At the HSE06 on r2SCAN geometries level, an O atom (bonded to 4 In; 2.48 Å from the defect) at an O vacancy (charge +2; the missing O was bonded to 4 In; nearest metals In at 2.0 Å, In at 2.4 Å, In at 2.5 Å, In at 2.7 Å and In at 3.2 Å) in amorphous In2O3 (remark: such values missed their lab check; a learned potential made the glass; includes a lasting rearrangement of the glass; the sign means little, as η is near 1) shows a quadrupole coupling C_Q of ¹⁷O of -1.08 MHz.

According to HISS, O vacancy in the vicinity of the a-InGaZnO4/a-HfO2 interface (distance to interface 1 = 5.1 Å, in a-InGaZnO4, nearest neighbors 2 × Ga, 1 × In, 1 × Zn) (remark: one site in one model; shallow levels aren't counted; the defect moves or rebonds away from this site; a lower structure may be missing) has a stable charge across the gap of amorphous InGaZnO4 of 2 e.

At the r2SCAN-D4//ωB97X-D3(BJ) level, the ligand redistribution TaI5(g) + AlCl3(g) → TaClI4(g) + AlCl2I(g) (remark: not checked against measurements) shows a reaction enthalpy at 298 K of -6.8 kJ/mol.

At the LC-ωPBE-D3(BJ)/SMD//B3LYP-D4 with no outer waters level, [In(H2O)6]^3+ + C2H3N4^- <=> [In(C2H4N4)(OH)(H2O)4]^2+ + H2O (aqueous) (ligand, in any protonation state: 3-amino-1,2,4-triazole) (remark: the same calculation in ωB97M-V/SMD missed its lab check; the method's mean absolute error on like measurements is 8.8 log units) shows a log10 of the binding constant at 25 °C of 23.8.

According to r2SCAN, an O atom (bonded to 2 Ga and 1 Zn; 2.66 Å from the defect) at an O vacancy (charge 0; the missing O was bonded to 3 Ga; nearest metals Ga at 1.4 Å, Ga at 1.6 Å, Ga at 3.3 Å, Zn at 3.3 Å and Zn at 3.3 Å) in amorphous InGaZnO_x (In/Ga/Zn molar ratio 1/3/2) (remark: not checked against measurements; a learned potential made the glass; with the core hole its sign may differ) has an initial-state O 1s binding-energy shift (relative to its element's mean in the defect-free film) of -0.06 eV and an initial-state O 1s binding-energy shift (relative to the same atom without the defect) of -0.11 eV.

At the optB88-vdW//rev-vdW-DF2 level, the elementary step cyclo[C(CH(CH3)2)CH(O)CHC(CH3)CHCH]* + O* -> cyclo[C(CH(CH3)2)CH(O)CHC(CH2)CHCH]* + OH* on the Ru(0001) surface (remark: the same calculation in rev-vdW-DF2 missed its lab check) shows an activation barrier from the separately adsorbed reactants of 1.30 eV.

At the detailed balance with unit sticking on r2SCAN+rVV10//rev-vdW-DF2 level, PF3 on the (111) surface of iridium (remark: the same calculation in rev-vdW-DF2 missed its lab check on binding energies) shows a log10 of the desorption rate constant in s⁻¹ (200 °C) of -8.8, a log10 of the desorption rate constant in s⁻¹ (300 °C) of -4.4 and a log10 of the desorption rate constant in s⁻¹ (400 °C) of -1.4.

At the r2SCAN+rVV10 level, polar orthorhombic (Pca21) Hf0.5Zr0.5O2 with Y on 6.25% of the cation sites and compensating vacancies on 1.56% of the O sites (lattice-matched to the polar phase's (111) plane under -2% biaxial strain, own minimum-energy orientation, cation disorder from a single Hf15Zr15Y2O63 SQS) shows an effective coordination number of O of 3.4 and a mean bond length of O of 2.127 Å.